{"compound": "α-silver gallate", "space_group": "R-3m", "system": "O-site S (S_O), 1 out of 14", "method": "SevenNet-0 (machine-learned potential)", "substitution energy [eV]": 2.36}
{"compound": "Ga3Al3P2As4", "space_group": "P3m1", "system": "Si substituting for Ga (site 1 of 3), 1 in 9", "method": "DFT (PBE)", "remark": "doubtful: it includes the strain energy of another functional's geometry", "substitution energy [eV]": 1.25}
{"compound": "BiPt2Y2Sb", "space_group": "R3m", "system": "Sb-site Pb (Pb_Sb), 1 out of 4", "method": "DFT (PBEsol)", "remark": "doubtful: it includes the strain energy of another functional's geometry", "substitution energy [eV]": 1.06}
{"compound": "ZnCd3S3Se", "space_group": "Pm", "system": "Zn-site Li (Li_Zn), 1 out of 4", "method": "DFT (PBEsol)", "substitution energy [eV]": 0.42}
{"compound": "Cu2TiZr", "space_group": "Cm", "system": "Cu-site Li (Li_Cu) (site 1 of 3), 1 out of 12", "method": "DFT (r2SCAN)", "remark": "doubtful: it includes the strain energy of another functional's geometry", "substitution energy [eV]": 1.08}
{"compound": "GaAlNP", "space_group": "R3m", "system": "P-site Se (Se_P), 1 out of 7", "method": "r2SCAN+D3(BJ)", "substitution energy [eV]": -0.15}
{"compound": "MoWO2S2", "space_group": "P-6m2", "system": "S-site N (N_S), 1 out of 8", "method": "PBE+D3(BJ)", "substitution energy [eV]": 1.48}
{"compound": "NbWSe2Te2", "space_group": "P-6m2", "system": "Br substituting for Se, 1 in 8", "method": "PET-OMAD-S (machine-learned potential)", "remark": "doubtful: it includes the strain energy of another functional's geometry", "substitution energy [eV]": 1.03}